| crystal | symmetry | method | remark | mixing enthalpy with respect to Amm2 InGa$_2$Sc$_3$N$_6$ and Amm2 InGa$_2$Y$_3$N$_6$ [meV atom⁻¹] |
|---|---|---|---|---|
| ordered In$_{0.5}$GaSc$_{0.5}$YN$_3$ | Amm2, No. 38 | HSE06 | doubtful: it includes the strain energy of another functional's geometry | -5.563 |